DFT results

HfB2 (P6/mmm), N trapped at a vacancy of B, N next to 2 B, including the vacancy's formation, N taken from N2 gas, removed B referred to the pure element / RPBE on rescaled r2SCAN geometries (remark: not checked against measurements) / solution energy (without zero-point energy): 3.98 eV / solution energy (with zero-point energy from r2SCAN): 3.98 eV
hydroxylated wz-ZnO(0001) (5.6 μ-OH nm⁻²), N atom (bonded to 2 C and Hf, and to Zn of the surface; one of 2 alike) of intact adsorbed Hf(NMe2)4, adsorption density 0.92 nm⁻² / r2SCAN+rVV10 (remark: the slab has an unscreened polarization field; a bond of the surface opens) / bond length N-C: 1.46 Å / bond length N-Hf: 2.23 Å / bond length N-Zn (to the surface): 2.07 Å / height above the adsorbate-free surface's top heavy atom: 0.9 Å
alpha-quartz SiO2 (P3221), interstitial B, net spin 0 μB at charge +1 and 1 μB at charge 0, in a metastable form at charge +1 / HISS (remark: one charge is never the lowest (negative U); such barriers missed their lab check, and real ones can be far lower) / classical capture barrier from the configuration-coordinate curves (electron capture at charge +1): 0.78 eV / Marcus capture barrier (electron capture at charge +1): 0.57 eV / Marcus capture barrier (hole capture at charge 0): 2.03 eV
homogeneous gas-phase protolytic reaction between SnCl<sub>4</sub> and CH<sub>3</sub>CH<sub>2</sub>OH producing Sn(CH<sub>3</sub>CH<sub>2</sub>O)Cl<sub>3</sub> and HCl / transition-state theory with Eckart tunneling on PW6B95-D3(BJ)//ωB97X-D3(BJ) (remark: the same calculation in ωB97M-V missed its lab check on rates) / log10 of the rate constant in cm³ molecule⁻¹ s⁻¹ (100 °C, high-pressure limit): -21.0 / log10 of the rate constant in cm³ molecule⁻¹ s⁻¹ (200 °C, high-pressure limit): -19.6 / log10 of the rate constant in cm³ molecule⁻¹ s⁻¹ (300 °C, high-pressure limit): -18.7 / log10 of the rate constant in cm³ molecule⁻¹ s⁻¹ (400 °C, high-pressure limit): -18.0